Crystal  Space group  Functional  Electronic contribution to the dielectric constant from r2SCAN  measured
LiDyO2  P21/c  DFT-r2SCAN  3.49  -
monoclinic Mg$_{4}$O$_{16}$TeW$_{3}$  P2, no. 3  DFT-r2SCAN  3.97  -
trigonal CuTe$_{2}$Y  P3m1, no. 156  DFT-r2SCAN  10.78  -
orthorhombic HfO$_{3}$Pb  Pbam, no. 55  DFT-r2SCAN  5.54  -
K2BiTeS  P-1  DFT-r2SCAN  5.02  -
tetragonal Ag$_{2}$GeHgS$_{4}$  I$\bar{4}$2m, no. 121  DFT-r2SCAN  7.89  -
tetragonal Au$_{2}$BaO$_{4}$  I4$_{1}$/a, no. 88  DFT-r2SCAN  5.84  -
monoclinic Ge$_{5}$N$_{10}$O$_{6}$Re$_{4}$Zn$_{3}$  Cm, no. 8  DFT-r2SCAN  7.10  -
V2O5  C2/m  DFT-r2SCAN  4.64  V2O5 (Pmmn): electronic permittivity = 4
rhombohedral AlGeTe  R$\bar{3}$m, no. 166  DFT-r2SCAN  8.98  -
zinc-blende TeZn  -  DFT-r2SCAN  7.84  electronic permittivity = 7.4
chalcopyrite CuInS2  I-42d  DFT-r2SCAN  9.04  electronic permittivity = 6.3 (298 K, from refractive index squared)